[r²SCAN+rVV10] Br3SrTl (space group R3c): hole mass (harmonic mean over directions) = 2.427 m_e
[hybrid DFT (HSE06)] Cl4F2GeK2 (space group I4/mmm) (remark: doubtful): hole mass (harmonic mean over directions) = 1.282 m_e